crystal, space group, method, "electrons per atom (filled shells, Mn 3d)", "band centre from the valence band top (filled shells, Mn 3d) [eV]", "electrons per atom (filled shells, Ta 5d)", "band centre from the valence band top (filled shells, Ta 5d) [eV]", "electrons per atom (filled shells, O 2p)", "band centre from the valence band top (filled shells, O 2p) [eV]"
MnTa2O6, "P42/mnm, tetragonal", r2SCAN+U, 5.1, -2.27, 2.3, -5.14, 5.0, -3.81